DFT results

film of YScO3(001) on hexagonal Co(10-11), which rearranged; r²SCAN+rVV10 (remark: an idealized interface; this method failed its lab check); reciprocal of the relaxed-ion interface capacitance per unit area: -1.5 m²/F; EOT increase with ions allowed to relax: -0.5 Å
film of cubic HfO2(110) (distorted by relaxation) on NiAl(110); r²SCAN+rVV10 (remark: it rests on a soft mode; an idealized interface; this method failed its lab check); reciprocal of the relaxed-ion interface capacitance per unit area: 1.2 m²/F; EOT increase with ions allowed to relax: 0.4 Å
film of HfSiO4(101) on monolayer WS2; r²SCAN+rVV10 (remark: an idealized interface; this method failed its lab check); reciprocal of the relaxed-ion interface capacitance per unit area: 5.6 m²/F; EOT increase with ions allowed to relax: 1.9 Å
film of tetragonal BaTiO3(110) (distorted by relaxation) on monolayer MoS2; r²SCAN+rVV10 (remark: it rests on a soft mode; an idealized interface; this method failed its lab check); reciprocal of the relaxed-ion interface capacitance per unit area: 9.1 m²/F; EOT increase with ions allowed to relax: 3.1 Å